DFT-HSE06 gives CuHg2GaTe3S (Cm) a calculated band gap of 0.54 eV. DFT-r2SCAN predicts that the (100) La2Sc2Ge2N surface (I4/mmm) (10.9 Å film) has a calculated band gap of 0.00 eV. rev-vdW-DF2 predicts that the (001) Li2O surface (P4_2/mnm) (4.6 Å film) has a calculated band gap of 2.51 eV. Experimentally, bulk Li2O (Fm-3m) has a band gap of 8.0 eV (single crystal). optB86b-vdW gives Zr4PdAu (P4/mmm) a calculated band gap of 0.00 eV.